DFT results

intermetallic Co₂Pt (100) surface (Pnma, orthorhombic), 5.1-Å-thick slab / r2SCAN meta-GGA / density of states within about 0.2 eV of the Fermi level 0.770 states/eV per atom / spin polarisation near the Fermi level -60.58 % / largest spin moment on one atom 2.182 μB
Fe4Al3, (001) film, about 10 Å thick ({100} on the underlying cubic axes), with In for the outermost Al / DFT-LDA / density of states within about 0.2 eV of the Fermi level 0.946 states/eV per atom / spin polarisation near the Fermi level -12.35 % / largest spin moment on one atom 2.143 μB
intermetallic Co₂CuAl₃ (101) surface (P4/mmm, tetragonal), 5.4-Å-thick slab / PBEsol+SOC / density of states within about 0.2 eV of the Fermi level 0.697 states/eV per atom / largest spin moment on one atom 0.728 μB / largest orbital moment on one atom, in size 0.067 μB
rubidium oxide (RbO₂) (C2/c, monoclinic), (010) surface, 9.0-Å-thick slab / DFT (PBEsol) / density of states within about 0.2 eV of the Fermi level 1.636 states/eV per atom